Computed values

HCl on Si-terminated NbSi₂(101̄2) with 9.1 Cl atoms per nm² preadsorbed, lateral cell area: 1.53 nm² by optB88-vdW//rev-vdW-DF2 (remark: the same calculation in rev-vdW-DF2 missed its lab check on clean surfaces; the surface itself rearranges; the layer rearranges into a lower form than its reference; the search may have missed a lower arrangement of the layer; may include a further rebuilding of the surface) -> adsorption energy (negative values indicate binding) -0.20 eV, adsorption energy difference from the bare surface (positive if weaker) 0.07 eV
MoCl5 adsorbed on Mo(321) precovered with 7.2 CH3 per nm², 1.11 nm² cell by RPBE//rev-vdW-DF2 (remark: the same calculation in rev-vdW-DF2 missed its lab check on clean surfaces; the layer rearranges into a higher form than its reference, and a lower one may exist; the search may have missed a lower arrangement of the layer) -> adsorption energy (negative values indicate binding) 0.67 eV
WCl₅/wurtzite ZnO(101̄0) adsorption system, fluorinated surface with 11.9 fluorine atoms/nm², molecularly adsorbed at 0.75 per nm² by r2SCAN+rVV10 (remark: not checked against measurements; partly dissociated, with a bond stretched by over 18%; the surface is metastable, as it has a lower form; at best metastable, as a reacted form is lower in r2SCAN+rVV10; a bond of the surface opens) -> E_ads (negative for stable adsorption) -2.27 eV
H₂O(ads) on Rh(211) with an initial acetylacetonate coverage of 1.7 per nm², 1.78 nm² cell, acac: acetylacetonate by optB88-vdW//rev-vdW-DF2 (remark: the same calculation in rev-vdW-DF2 missed its lab check on clean surfaces) -> adsorption energy (negative values indicate binding) -0.89 eV
N₂H₄ adsorbate on Ir(100) by r2SCAN+rVV10//rev-vdW-DF2 (remark: the same calculation in rev-vdW-DF2 missed its lab check) -> adsorption energy (negative values indicate binding) -2.23 eV, formation energy relative to NH₃(g) and H₂(g) -0.18 eV
WF₆/r-GeO₂(110) (clean), molecularly adsorbed at 0.93 per nm² by rev-vdW-DF2//r2SCAN+rVV10 (remark: not checked against measurements; partly dissociated, with a bond stretched by over 18%; depends on the slab's thickness) -> E_ads (negative for stable adsorption) -0.48 eV
H₂ adsorbed on (112)-oriented, Si-terminated tetragonal WSi₂ after prior adsorption of 9.6 Cl atoms/nm², lateral cell area: 1.24 nm² by optB88-vdW//rev-vdW-DF2 (remark: the same calculation in rev-vdW-DF2 missed its lab check on clean surfaces; a stray imaginary mode, so a lower structure may lie near; the surface itself rearranges; the layer rearranges into a lower form than its reference; the search may have missed a lower arrangement of the layer; may include a further rebuilding of the surface) -> adsorption energy (negative values indicate binding) -0.06 eV, adsorption energy difference from the bare surface (positive if weaker) 0.02 eV
Al(CH3CH(CH2)CH3)3 adsorbed on Al-terminated RuAl(100) precovered with 22.3 Ru per nm², lateral cell area: 1.61 nm² by optB88-vdW//rev-vdW-DF2 (remark: the same calculation in rev-vdW-DF2 missed its lab check on clean surfaces; a bond is so stretched that an adsorbate may be little more than its pieces; an adsorbed state may be short-lived; it may split as it lands; the search may have missed a lower arrangement of the layer) -> adsorption energy (negative values indicate binding) -4.05 eV, adsorption energy difference from the bare surface (positive if weaker) -2.28 eV
RuCp2 adsorbed on bare 4H-SiC(11-20), molecularly adsorbed at 0.93 per nm² by ωB97M-V//r2SCAN+rVV10 (remark: the same calculation in r2SCAN+rVV10 missed its lab check; partly dissociated, with a bond stretched by over 18%) -> E_ads (negative for stable adsorption) -3.13 eV
AlI3 adsorbed on Al/Co-terminated CoAl(110) precovered with 3.3 PF3 per nm², 0.91 nm² cell by optB88-vdW//rev-vdW-DF2 (remark: the same calculation in rev-vdW-DF2 missed its lab check on clean surfaces; an adsorbed state may be short-lived) -> adsorption energy (negative values indicate binding) -2.18 eV
SiClF₃ adsorbed on the Co/Si termination of CoSi₂(110) by RPBE//rev-vdW-DF2 (remark: the same calculation in rev-vdW-DF2 missed its lab check) -> adsorption energy (negative values indicate binding) 0.14 eV, formation energy relative to HF(g), SiH₄(g), HCl(g) and H₂(g) -4.02 eV
SiH₂I₂ adsorbed on silicon-terminated IrSi(011) (lattice axes b < a < c) with a precoverage of 8.3 I per nm², lateral cell area: 1.57 nm² by RPBE//rev-vdW-DF2 (remark: the same calculation in rev-vdW-DF2 missed its lab check on clean surfaces) -> adsorption energy (negative values indicate binding) 0.27 eV